Simulation summary

| Compound | Symmetry | System | Method | Remark | Result |
|---|---|---|---|---|---|
| conversion of cyclo[C(CH3)CH2CH2CH2CH]* to cyclo[C(CH3)CH2CH2CHCH]* + H* over PtSi(011) (Si-terminated, axes chosen so that b < a < c) | - | - | harmonic transition-state theory on RPBE//rev-vdW-DF2 | the saddle is mainly another motion than the bond's breaking | log10 kf(200 °C) in s⁻¹ 2.2; log10 kf(300 °C) in s⁻¹ 4.3; log10 kf(400 °C) in s⁻¹ 5.7; log10 of the reverse rate coefficient in s⁻¹ per surface site at 300 °C, for unit coverages of the reacting species 3.4; log10 of the reaction probability per gas-surface collision at 300 °C -9.1 |
| NiAl thermal ALD (Ni(iPr-dad)2 → Al(CH3)2Cl → H2) on Al/Ni-terminated NiAl(110) | - | doses: 10 Pa for 2 s then 100 Pa for 10 s then 100 Pa for 10 s, with 5 s purges, iPr-dad: 1,4-diisopropyl-1,4-diazabutadiene | a mean-field microkinetic model on rev-vdW-DF2 (worse than guessing on published processes) | this model missed its lab check; the model has no sink for the precursor's carbon, so any that stays limits growth; no growth of NiAl, with solid AlN favoured; that may be false, as this functional puts deposition too far uphill | net growth per cycle (GPC) of Al at 300 °C 0.021 atoms/nm²; net growth per cycle (GPC) of Ni at 300 °C 0.012 atoms/nm² |
| surface reaction CH2C_ads → CH2_ads + C_ads at the Si-terminated (110) surface of Mo5Si3 | - | - | harmonic transition-state theory on r2SCAN+rVV10//rev-vdW-DF2 | the same calculation in rev-vdW-DF2 missed its lab check on barriers; the barrier may be too low, as DFT didn't follow the whole path | log10 kf(200 °C) in s⁻¹ -5.2; log10 kf(300 °C) in s⁻¹ -2.0; log10 kf(400 °C) in s⁻¹ 0.2; log10 of the reverse rate coefficient in s⁻¹ per surface site at 300 °C, for unit coverages of the reacting species 4.3 |
| otherwise clean Si0.5Ge0.5(001)-2×1, strained to the lattice of Si (−2.0%) | - | reaction PH2* → PH* + H* (decomposition of an adsorbed fragment; the group's H moves to a surface Si atom that is two bonds from its site, and its P atom bonds to a surface Ge atom that is two bonds from its site) at the two atoms of one dimer (Si-PH2 and Si-H), 2.36 nm² cell | r2SCAN+rVV10 | a state with two lone dangling bonds may have a lower, spin-polarized form; one random arrangement of the alloy; the reference surface relaxed to a lower form | new H-Si bond length in the product 1.49 Å; new P-Ge bond length in the product 2.49 Å |
| substitutional Cu on the Ta site 3.7 Å below the N-terminated ε-TaN(10-11) surface | - | - | rev-vdW-DF2 | - | Δz of Cu from the topmost clean-surface atoms (positive outward) -3.51 Å; off-centre displacement of the copper atom 0.26 Å; d_min(Cu–N) 2.12 Å; net charge on copper (Bader partitioning) 0.63 e; maximum displacement of the host atoms 0.29 Å |
| periclase (magnesium oxide) | - | Mg vacancy, charge +1, spin 3/2, about C2v symmetry, nucleus: Mg with 6 O at 2.06 to 2.13 Å, 2.12 Å from the atom with the most spin, mean of 2 alike | PBEsol on HSE06 geometries | HSE06, which gave the structure, may spread the hole too far; the isotropic part lacks core polarization | A_iso(²⁵Mg) 1.23 MHz; b(²⁵Mg) = (A∥ − a)/2 0.07 MHz |
| the gas-phase dissociative ionization e⁻ + MoCl2I → MoCl2⁺ + I + 2 e⁻ | - | - | CCSD(T)//ωB97X-D3(BJ) | not checked against measurements | thermochemical threshold at 0 K 11.23 eV |
| the gas-phase reaction Hf(NMe2)4(OH2) → Hf(NMe2)4 + H2O | - | - | ωB97M-V//PBE0-D3(BJ) | not checked against measurements; a species has a lower, rearranged form | bond dissociation enthalpy (BDE) at 298 K 31.7 kJ mol⁻¹; ΔrG (298 K, 1 bar) -13 kJ mol⁻¹; ΔrG (500 K, 1 bar) -42 kJ mol⁻¹; ΔrG (700 K, 1 bar) -70 kJ mol⁻¹ |
| amorphous Ga-Zn oxide (Ga:Zn = 2:1) | - | O atom (of a hydroxyl; neighbours Ga at 1.95 Å (which has 5 O), Zn at 2.10 Å (4 O), Zn at 2.10 Å (5 O); H at 1.000 Å; 1.0 Å from the defect) at interstitial H (charge +1; as a hydroxyl; nearest metals Ga at 2.4 Å, Zn at 2.5 Å, Zn at 2.5 Å, Ga at 2.7 Å and Ga at 2.8 Å) | LAK ΔSCF on r2SCAN geometries | a learned potential made the glass; without the cell's charged background, about 0.2 eV higher per unit of positive charge | O 1s core-level binding energy shift relative to the O average in the defect-free film 1.74 eV |
| the aqueous cleavage of the Si-O bond of Si(OH)2F-OSi(OH)3 (a cluster model of SiO2) by HF2⁻ with NH4⁺ | - | 3 further explicit waters, etchant at 1 mol/L, its parts already together, associative path | ωB97M-V/C-PCM//B3LYP-D4 | this method missed its lab check | complexation free energy at 25 °C (reactant complex minus separated reactants) 12.4 kJ mol⁻¹; ΔG‡(TS1) vs. separated reactants (Si–F formation, 25 °C) 33.8 kJ mol⁻¹; ΔG(INT1, adduct) at 25 °C relative to separated reactants 19.2 kJ mol⁻¹; relative free energy at 25 °C of the adduct formed as the second intermediate, with the sum of the isolated reactants set to zero 39.1 kJ mol⁻¹; ΔG(TS3, Si–O cleavage) vs. separated reactants at 25 °C 41.1 kJ mol⁻¹; Gibbs free energy change from the separated reactants to the product complex at 25 °C -10.5 kJ mol⁻¹ |
| gas-phase reaction Sc(OMe)3 → Sc(OMe)2 + OMe | - | - | PBE0-D3(BJ) | not checked against measurements | bond dissociation enthalpy (BDE) at 298 K 449.2 kJ mol⁻¹; entropy change of the reaction at 298 K and 1 bar 145 J/(mol K) |
| the gas-phase silylation Mo(N(CH3)2)4 + SiH4 → Mo(N(CH3)2)3(SiH3) + HN(CH3)2 | - | - | r2SCAN-D4//ωB97X-D3(BJ) (ωB97X-V for some structures) | not checked against measurements | enthalpy of activation at 298 K (singlet pathway, from separated reactants) 101.3 kJ mol⁻¹ |
| the reaction SiBrCH3* → CH3* + SiBr* on Si-terminated NbSi2(10-12) | - | - | optB88-vdW//rev-vdW-DF2 | the same calculation in rev-vdW-DF2 missed its lab check | activation energy (Ea) relative to the adsorbed reactant state 1.21 eV |
| Al3Sc | Pm-3m | free-standing 0.46 nm diameter [111] nanowire, 7 atoms per repeat, as Al5Sc2 | r²SCAN | partly reconstructed from the ideal cut; magnetic here, unlike the bulk, perhaps spuriously; its moments gain little, and may vanish with more k-points; a lower magnetic state may have been missed | density of states at the Fermi level 0.636 states/(eV atom) |
| gaseous B(SH) | - | name: (sulfanyl)boron | B2GP-PLYP-D3(BJ)//ωB97X-D3(BJ) | not checked against measurements | vertical IP 9.11 eV; adiabatic ionization energy (AIE) 8.96 eV; EA_vert 0.15 eV; adiabatic electron affinity (EA_a) 0.46 eV; vertical photodetachment energy of the anion 0.58 eV |
| the reaction CH3CH* + O* → CH3C* + OH* on Co(0001) | - | - | harmonic transition-state theory on optB88-vdW//rev-vdW-DF2 | the same calculation in rev-vdW-DF2 missed its lab check on barriers | log10(kf/s⁻¹) at 200 °C, per site at unit coverages 2.6; log10(kf/s⁻¹) at 300 °C, per site at unit coverages 4.5; log10(kf/s⁻¹) at 400 °C, per site at unit coverages 5.9; log10 of the reverse rate coefficient in s⁻¹ per surface site at 300 °C, for unit coverages of the reacting species 1.5 |
| rhodium | Fm-3m, No. 225 | freestanding [111]-oriented nanowire, 0.43 nm in diameter,, 7-atom repeat unit | r²SCAN | magnetic here, unlike the bulk, perhaps spuriously | mean change in bond length after relaxation, relative to the as-cut structure -3.6 %; largest center-to-center distance between atoms across the nanowire 2.9 Å |
| hydroxylated monoclinic ZrO2(-111), with 4.5 bridging OH per nm², after replacing 1.5 OH per nm² by Cl | - | reaction OH(surface) + 1/2 Cl2(g) → Cl(surface) + 1/2 O2(g) + 1/2 H2(g), 1.33 nm² cell | r2SCAN+rVV10 | not checked against measurements | integral reaction energy at this coverage, averaged from zero coverage 0.90 eV |
| Li2AgAl | F-43m, No. 216 | - | RPBE | not checked against measurements | product of bulk resistivity and electron mean free path, ρ₀λ, for constant mean free path 9.21 ×10⁻¹⁶ Ω m² |
| ZrAl | Cmcm, No. 63 | interstitial Al | RPBE + dilute-defect thermodynamics | not checked against measurements | effective defect formation energy in the stoichiometric compound at low temperature 2.56 eV |
| CpH adsorbed on Ni(111) | - | - | detailed balance with unit sticking on r2SCAN+rVV10//rev-vdW-DF2 | the same calculation in rev-vdW-DF2 missed its lab check on binding energies | log10 k_des (s⁻¹) at 200 °C -1.9; log10 k_des (s⁻¹) at 300 °C 1.4; log10 k_des (s⁻¹) at 400 °C 3.8 |
| Ge(100)-(2×1), with one Cl on each dimer atom | - | etch step H(g) → H (on its neighbour Ge), with the surface's Ge-Ge parted (the first reaction of H• near the Ge-Ge back bond of (*Ge)2(*GeCl)GeCl), 1.28 nm² cell | rev-vdW-DF2//r2SCAN+rVV10 | not checked against measurements | adsorption energy E_ads prior to reaction, with negative values for exothermic adsorption -0.07 eV; product energy with respect to the separated reactants -1.22 eV |
| β-Si3N4(0001) with surface group densities of 6.0 nm⁻² for OH and 6.0 nm⁻² for NH | - | etch step (*N)SiF3 + HF(g) + H2O(g) → *NH + H2O(g) + SiF4(g) (HF breaking the last Si-N back bond, with H2O as the proton's relay; once the site has reacted with 2 HF), 1.50 nm² surface cell | transition-state theory on HSE06-D3(BJ)//r2SCAN+rVV10 with a CCSD(T) cluster correction | r2SCAN+rVV10 missed its lab check on barriers; the surface is metastable, as it has a lower form | log10 k (k in s⁻¹, reaction from the adsorbed state, 25 °C) -12.4; log10 k (k in s⁻¹, reaction from the adsorbed state, 250 °C) -2.2; log10 k (k in s⁻¹, reaction from the adsorbed state, 600 °C) 3.3 |
| melt-quenched amorphous InGaZnO4 (quench rate 270 K/ps) | - | In atom (neighbours O at 2.09, 2.12, 2.21, 2.26 and 2.27 Å; nearest metal Ga at 2.93 Å; 2.42 Å from the defect) at an O vacancy holding one H (charge 0; as H on metal; the missing O was bonded to 1 In, 1 Ga and 2 Zn; nearest metals Ga at 1.8 Å, Zn at 2.1 Å, In at 2.4 Å, Zn at 2.6 Å and Ga at 2.6 Å) | r²SCAN | not checked against measurements; a learned potential made the glass; this method's Ga and In couplings were 30 to 70% too small in two measured radicals; the isotropic part lacks core polarization; this form is never the stable one in HSE06 | a_iso(¹¹⁵In) 1579 MHz; principal hyperfine parameter Aii of ¹¹⁵In (smallest in magnitude) 1502 MHz; principal ¹¹⁵In hyperfine coupling constant of intermediate magnitude 1507 MHz; ¹¹⁵In HFCC (largest-magnitude principal component) 1728 MHz |
| gas-phase reaction ZrCp2Me2 → ZrCpMe2 + Cp | - | - | PBE0-D3(BJ) | - | shortest Zr-C distance to the leaving ligand in the reactant 2.502 Å; max. Zr-C bond length, leaving ligand in reactant 2.544 Å; total Wiberg-Mayer bond order to the dissociating ligand 1.20; net charge on the dissociating ligand in the undissociated reactant from Bader analysis -0.50 e; bond snapping energy (electronic, unrelaxed fragments) 488 kJ mol⁻¹ |
| yttrium- and germanium-doped Pca2_1 ZrO2 with the two dopants on 6.25% and 3.12% of the cation sites respectively and 1.56% of the O sites vacant for charge compensation | - | cell and ions relaxed to zero stress, single Zr29Y2GeO63 SQS cell | DFT-LDA | not checked against measurements | average ion-clamped dielectric constant ε∞ 5.37 |
| bare rutile TiO2(110) | - | ordered monolayer of the phosphonic acid C12H27O3P (R-PO(OH)2 → RPO3H* + H*, R = dodecyl, H* on a surface anion), 2-molecule cell, 3.49 molecules/nm² | r2SCAN+rVV10 on rev-vdW-DF2 geometries | not checked against measurements; sensitive to the slab's thickness; protons moved, so the layer isn't quite the equation's product | monolayer formation energy per molecule from the uncoated substrate and the vapor (negative values favorable) -3.55 eV |
| interstitial oxygen in amorphous indium gallium oxide (In:Ga = 2:1) | - | at a site where it rests at charge 0 as a peroxide ion, with O bonded to In at 2.26 Å, In at 2.35 Å, and O bonded to Ga at 1.93 Å, In at 2.21 Å, In at 2.40 Å, Fermi level at the conduction band minimum, against ½O2 | r²SCAN | a learned potential made the glass; not checked against measurements, and a related check on crystals missed; a single hole may be bound too weakly; one site in one model | formation energy in charge state -1 -0.05 eV |
| tantalum | Im-3m, No. 229 | relaxed [111] tensile loading at a fixed hydrostatic pressure of 8 GPa, with the pressurized crystal as the stress and strain reference | RPBE | not checked against measurements; in r2SCAN an instability sets in before the peak | tensile σ_ideal (first true-stress peak) 31.6 GPa; ε_eng at peak tensile stress 35 % |
| clean tungsten (110) surface | - | Mo(CO)6 adsorbed on a full inhibitor layer of benzaldehyde (bound by benzaldehyde → C7H5O* + ½ H2; 2.0 per nm²), in-plane cell area 1.48 nm², pressure of the gas 10 Pa | transition-state theory on optB88-vdW//r2SCAN+rVV10 | not checked against measurements; with estimated vibrations | common logarithm of the fraction of sites occupied by the intact molecule at equilibrium at 250 °C, disregarding reactions -10.3 |
| the reaction SiCl2* → SiCl* + Cl* on Si-terminated NiSi2(111) | - | - | RPBE//rev-vdW-DF2 | not checked against measurements | reaction energy with each species adsorbed separately -0.19 eV |
| Si4O5N2 on Si(001) | - | Si dangling bond (backed by three Si, a model of the Pb1 centre) near the interface, 1.0 Å into the Si from interface 2, total charge 0, reaction: Si• + NH3 → Si-NH2 + H | LC-ωPBE | one path at one site in one model; the bonds that change differ from those named; the released atom ends up bonded, not free; not checked against measurements | EFS relative to neutral DB + NH3(g) 0.69 eV |